Calculated properties

PET-OMat-S (machine-learned potential) run on Pb8S4Se3Te in P-1, No. 2, V(S)⁰ center (site 2 of 2), 32-site supercell, all Δμ = 0 relative to the elemental phases finished: formation enthalpy = 2.05 eV
SCAN run on YGe2TaO8 in I-4m2, neutral O vacancy (site 1 of 2), 36-atom cell, from the pure elements (remark: doubtful: it includes the strain energy of another functional's geometry) finished: formation enthalpy = 3.75 eV
PBEsol run on Sc5NO5 in C2/m, No. 12, V(Sc)⁰ center (site 1 of 3), 33-site supercell, all Δμ = 0 relative to the elemental phases finished: formation enthalpy = 2.44 eV
r2SCAN run on La2Pt3NiGa4 in P-4m2, No. 115, Ni(Pt)⁰ center (4-fold site), 30-site supercell, all Δμ = 0 relative to the elemental phases finished: formation enthalpy = 1.16 eV
PBEsol run on NiCu5Al6 in Cmmm, No. 65, V(Cu)⁰ center (site 2 of 3), 36-site supercell, all Δμ = 0 relative to the elemental phases finished: formation enthalpy = 0.09 eV
PBEsol run on YHfSb in P4/nmm, No. 129, V(Hf)⁰ center, 24-site supercell, all Δμ = 0 relative to the elemental phases finished: formation enthalpy = 1.55 eV
HSE06 run on Y2Ir4GeSi3 in P-4m2, No. 115, B(i)⁰ center, 30-site supercell, all Δμ = 0 relative to the elemental phases (remark: doubtful: it includes the strain energy of another functional's geometry) finished: formation enthalpy = 1.20 eV
r2SCAN run on Al6PAs5 in C222, neutral Al vacancy (next to 4 As), 48-atom cell, from the pure elements finished: formation enthalpy = 4.60 eV
LDA run on SnGe in P21, neutral Ge vacancy (site 1 of 3), 24-atom cell, Sn-rich (remark: doubtful: it includes the strain energy of another functional's geometry) finished: formation enthalpy = 1.58 eV
r2SCAN run on Ni2Al9 in P21/c, No. 14, Al(Ni)⁰ center, supercell of 44 atoms, under aluminum-rich conditions finished: formation enthalpy = 1.37 eV
PET-OMAD-S (machine-learned potential) run on Sr2Zn4Ga3Ge in C222, No. 21, V(Ga)⁰ center (4-fold site), 30-site supercell, all Δμ = 0 relative to the elemental phases finished: formation enthalpy = 0.79 eV
PBEsol run on Mg14NbGa in P-6m2, No. 187, V(Mg)⁰ center (next to 12 Mg), 32-site supercell, all Δμ = 0 relative to the elemental phases finished: formation enthalpy = 0.60 eV
MACE-MPA-0 (machine-learned potential) run on IrCo3Ni4 in C2/m, neutral Ni vacancy (next to 5 Co, 1 Ir and 6 Ni), 32-atom cell, from the pure elements finished: formation enthalpy = 1.61 eV
MACE-MPA-0 (machine-learned potential) run on Pb2SeTe in Pmm2, No. 25, Te(i)⁰ center, 32-site supercell, all Δμ = 0 relative to the elemental phases (remark: doubtful) finished: formation enthalpy = 0.87 eV
MACE-MPA-0 (machine-learned potential) run on Ta2Rh3 in Fdd2, No. 43, V(Rh)⁰ center (site 1 of 2), supercell of 30 atoms, under rhodium-rich conditions finished: formation enthalpy = 2.12 eV
r2SCAN run on Ag3Cu in P4/mmm, neutral Cu vacancy, 32-atom cell, Cu-rich finished: formation enthalpy = 0.54 eV
PBEsol run on Ca4RhPd3 in P4/mmm, No. 123, V(Pd)⁰ center (site 3 of 3), 32-site supercell, all Δμ = 0 relative to the elemental phases finished: formation enthalpy = 0.86 eV
r2SCAN run on CaMg4Rh in Pmma, No. 51, Mg(Rh)⁰ center, 24-site supercell, all Δμ = 0 relative to the elemental phases (remark: doubtful) finished: formation enthalpy = 2.15 eV
rev-vdW-DF2 run on Ti5Ru8Al3 in P2/m, neutral Ru vacancy (next to 6 Ru and 8 Ti), 32-atom cell, from the pure elements (remark: doubtful: it includes the strain energy of another functional's geometry) finished: formation enthalpy = 2.90 eV
WC run on B3P2As in Pmm2, neutral As-on-B antisite (site 3 of 4), 24-atom cell, from the pure elements (remark: doubtful: it includes the strain energy of another functional's geometry) finished: formation enthalpy = 4.20 eV
r2SCAN+SOC run on LaZr8 in I4/mmm, No. 139, He(i)⁰ center, supercell of 27 atoms, under zirconium-rich conditions (remark: doubtful: it includes the strain energy of another functional's geometry) finished: formation enthalpy = 2.37 eV
HSE06 run on LaTl2BiSe4 in P2/m, No. 10, Se(Bi)⁰ center, 32-site supercell, all Δμ = 0 relative to the elemental phases (remark: doubtful: it includes the strain energy of another functional's geometry) finished: formation enthalpy = 3.00 eV
HSE06 run on cabriite (Pd2CuSn), Sn(Cu)⁰ center (next to 2 Cu, 6 Pd and 4 Sn), 32-site supercell, all Δμ = 0 relative to the elemental phases (remark: doubtful: it includes the strain energy of another functional's geometry) finished: formation enthalpy = 0.54 eV
SG4 run on YZr3Al8 in R3m, No. 160, V(Zr)⁰ center (next to 12 Al, 3 Y and 1 Zr), 36-site supercell, all Δμ = 0 relative to the elemental phases (remark: doubtful: it includes the strain energy of another functional's geometry) finished: formation enthalpy = 2.15 eV
PBEsol run on Cr2WMoC4 in Pmm2, neutral Cr vacancy (site 1 of 2), 32-atom cell, from the pure elements finished: formation enthalpy = 6.03 eV
PBEsol run on CrCoAl5 in P4/mmm, No. 123, V(Co)⁰ center, 28-site supercell, all Δμ = 0 relative to the elemental phases finished: formation enthalpy = 1.71 eV
SevenNet-l3i5 (machine-learned potential) run on Cs3H2F in P-3m1, No. 164, V(Cs)⁰ center (next to 6 H), 24-site supercell, all Δμ = 0 relative to the elemental phases finished: formation enthalpy = 1.89 eV
PET-OMat-S (machine-learned potential) run on NbWS3Te in Pm, neutral Nb vacancy, 36-atom cell, from the pure elements (remark: doubtful: it includes the strain energy of another functional's geometry) finished: formation enthalpy = 5.89 eV
PBEsol run on Ba2Pd3AuSn4 in P-4m2, No. 115, Pd(i)⁰ center, 30-site supercell, all Δμ = 0 relative to the elemental phases finished: formation enthalpy = 0.28 eV
r2SCAN run on Ca2MgNi2 in P4/mbm, No. 127, V(Ni)⁰ center, 30-site supercell, all Δμ = 0 relative to the elemental phases finished: formation enthalpy = 0.12 eV
MACE-MPA-0 (machine-learned potential) run on Ta5NbC6 in P-3m1, No. 164, V(Nb)⁰ center, 48-site supercell, all Δμ = 0 relative to the elemental phases finished: formation enthalpy = 4.17 eV
r2SCAN+SOC run on RuPt6Pd in P4/mmm, No. 123, V(Pd)⁰ center, 32-site supercell, all Δμ = 0 relative to the elemental phases (remark: doubtful: it includes the strain energy of another functional's geometry) finished: formation enthalpy = 0.97 eV